Calculated properties

When the cubic NiSc4Zn(100) surface in No. 216 (no spin) is calculated with r2SCAN meta-GGA, the surface energy is 1.50 J/m².